Computed values

r²SCAN+D3(BJ) gives TaNb3SeS11 (Pm) a volume per atom of 18.9 Å^3/atom. vdW-DF3-opt2 gives Zr2CoNiBi2 (P-4m2) a density of electronic states g(E) within roughly 0.4 eV on either side of the Fermi level of 0.518 states/eV per atom. r²SCAN+SOC gives YNb2B6(10-10) surface (P6/mmm) (18.8 Å slab) a density of electronic states g(E) within roughly 0.2 eV on either side of the Fermi level of 0.234 states/eV per atom. r²SCAN+SOC predicts that CaRh2GaGe(100) surface (I4mm) (10.4 Å slab) has a vacuum work function of 4.08 eV.